First-principles data

At the vdW-DF-cx level, V_Se⁰ (site 3 of 3) in ordered Sn0.5Ge0.5S0.5Se1.5 (C2/m) (vs. pure elements, 24 atoms/cell) (remark: doubtful: it includes the strain energy of another functional's geometry) shows an E_form of 0.80 eV.
According to HSE, a neutral Ni interstitial in trigonal BaSi2 (P-3m1) (54-atom cell, Si-rich) (remark: doubtful: it includes the strain energy of another functional's geometry) has an E_form of 0.59 eV.
According to HSE, V_La⁰ (next to 4 Bi and 8 La) in La6SnBi (P4/mmm) (vs. pure elements, 32 atoms/cell) (remark: doubtful: it includes the strain energy of another functional's geometry) has an E_form of 0.81 eV.
According to r²SCAN, Al_Ga⁰ in ordered Zr3Ga0.5Al0.5 (P-6m2) (vs. pure elements, 48 atoms/cell) has an E_form of 0.10 eV.
According to MS-PBEl, V_S⁰ (site 1 of 3) in NbW3S3Se5 (P3m1) (vs. pure elements, 36 atoms/cell) (remark: doubtful: it includes the strain energy of another functional's geometry) has an E_form of 3.29 eV.
According to WC, V_As⁰ (site 3 of 3) in Ga6AlAs7 (R3) (vs. pure elements, 42 atoms/cell) (remark: doubtful: it includes the strain energy of another functional's geometry) has an E_form of 3.19 eV.
According to SOGGA11, a neutral Nb-on-Mo antisite (next to 8 Mo) in Ti2NbMo5 (I4/mmm) (32-atom cell, from the pure elements) (remark: doubtful: it includes the strain energy of another functional's geometry) has an E_form of 0.01 eV.
At the BEEF-vdW level, a neutral La interstitial in LaAu6Si2 (P4/mmm) (36-atom cell, from the pure elements) (remark: doubtful: it includes the strain energy of another functional's geometry) shows an E_form of 3.43 eV.
At the r2SCAN+rVV10 level, V_Pt⁰ (next to 5 S and 1 Se) in ordered PtS1.5Se0.5 (Pm) (vs. pure elements, 24 atoms/cell) (remark: doubtful: it includes the strain energy of another functional's geometry) shows an E_form of 3.88 eV.
According to GGA-PBEsol, Al_Fe⁰ in FeAl5 (I4/mcm) (supercell size: 24 atoms, chemical potential limit: Al-rich) has an E_form of 0.67 eV.
At the rVV10 level, V_Te⁰ (site 2 of 3) in Ge5Te6 (C2/m) (supercell size: 33 atoms, chemical potential limit: Ge-rich) shows an E_form of 0.32 eV.
According to r²SCAN, V_Cu⁰ in PdCu3 (P6_3/mmc) (supercell size: 24 atoms, chemical potential limit: Pd-rich) has an E_form of 1.08 eV.